Simulation summary

Q: What does SG4 give for Ca8Mg5Zn (Cmmm, orthorhombic)?
A: The calculated VBM–CBM gap is 0.00 eV.

Q: What does r2SCAN give for HfZr3S6Se2 (R-3m, rhombohedral) (in the unit cell of TiZr3S6Se2)?
A: The bulk modulus B0 is 51 GPa.

Task: estimate the r2SCAN+D3(BJ) result for Ti2WS4Se2 (Cm).
Answer: volumetric mass density 5.392 g/cm^3, mean nearest-neighbour (NN) spacing 2.429 Å, unit-cell edge length a 17.55 Å, unit cell dimension b 3.356 Å, lattice constant c 5.917 Å and conventional unit-cell parameter β 90.09 °

Task: estimate the PET-OMAD-S (machine-learned potential) result for CaLaAuZn (F-43m).
Answer: modulus of rigidity (Hill average) 25.81 GPa, isotropic Young's modulus in the Voigt–Reuss–Hill (VRH) scheme 67.22 GPa, stiffness matrix element C11 83.78 GPa, stiffness matrix element C12 42.99 GPa, stiffness matrix element C44 30.21 GPa and VRH Poisson's ratio 0.302